| crystal | symmetry | case | theory | remark | result |
|---|---|---|---|---|---|
| Ga5Sb2AsTe3 | Pmm2, No. 25 | same cell size and shape as Ga5Sb2AsSe3 | HISS | - | calculated energy gap 0.76 eV |
| Pd2AlGe (palladium aluminum germanide) | P2_1/c, No. 14 | - | HISS+SOC | - | electronic DOS in a window of about ±0.4 eV centered on the Fermi energy 0.200 states/eV per atom |
| Li2O | Pnma | +1.5% uniaxial strain along [001] | DFT (PBEsol) | doubtful | harmonic average of the effective mass of holes over crystal directions 1.501 m_0 |
| Ga5N2P2As | Imm2 | +2% uniaxial strain along [010], other dimensions held | hybrid DFT (HSE06) | - | calculated energy gap 1.24 eV |
| Mn5Co6Si | Immm | +3% biaxial strain in the (001) plane | MACE-MPA-0 (machine-learned potential) | - | average volume per atom 12.1 Å3/atom |
| Y-Zr-Co compound YZr2Co2 | I4/mmm, No. 139 | - | DFT (r2SCAN) | doubtful: it includes the strain energy of another functional's geometry | formation energy from the elements -0.13 eV/atom |
| Ce2Ru2Al2C | C2/m | -0.5% uniaxial strain along [100] | SevenNet-0 (machine-learned potential) | - | strain energy 0.110 meV atom⁻¹; uniaxial normal stress (compression negative) -0.368 GPa |
| SnGeS4 | P-42c, No. 112 | - | DFT (r2SCAN) | - | average volume per atom 25.4 Å3/atom |
| Cr-V-Al compound CrVAl | I4mm, No. 107 | - | MACE-MPA-0 (machine-learned potential) | without LO-TO splitting | highest optical phonon frequency at Γ 328 cm-1 |
| Mg-Co-Ga compound Mg2Co2Ga | Immm, No. 71 | - | DFT (r2SCAN) | - | net spin moment 0.34 μ_B/atom |
| W-Co-Ni-Al compound WCoNi2Al4 | P4/mmm, No. 123 | - | HSEsol | - | electronic DOS in a window of about ±0.2 eV centered on the Fermi energy 0.200 states/eV per atom; spin polarization ratio near the Fermi energy 26.99 %; largest local spin magnetic moment μ_spin 1.707 Bohr magnetons |
| TiRu3Al5 | Imm2 | at 10 GPa | DFT (PBEsol) | - | electronic DOS in a window of about ±0.2 eV centered on the Fermi energy 0.415 states/eV per atom |
| Ag3Cd2SbO6 | C2/m | - | DFT (PBEsol) | doubtful: the gap is so narrow that the bands may be crossed or inverted | calculated minimum direct band gap 0.181 eV |
| SbN9 | R-3, No. 148 | pressure: 2 GPa | rev-vdW-DF2 | - | strong-absorption edge at α = 10 × 10⁴ cm⁻¹ 3.211 eV; optical reflectivity at a wavelength of 589 nm 20.89 %; refractive index at a wavelength of 589 nm 2.684; 589 nm extinction coefficient 0.000; refractive index at a wavelength of 193 nm 1.089; 193 nm extinction coefficient 2.077 |
| MoSn2S4Se2 | C2/m, No. 12 | +2% equibiaxial strain in (001), other strain components zero | PBEsol+DMFT | - | maximum dynamically screened moment of a d shell in the paramagnetic state 1.524 Bohr magnetons; largest instantaneous d-electron local moment 2.241 Bohr magnetons |
| B2 IrAl | Pm-3m, No. 221 | uniaxial ε_[001] = +1.5%, ε⊥ = 0 | OFR2 | doubtful: the average over energy may be far from the value at the Fermi level itself, and can even change the other way | electronic DOS in a window of about ±0.2 eV centered on the Fermi energy 0.339 states/eV per atom |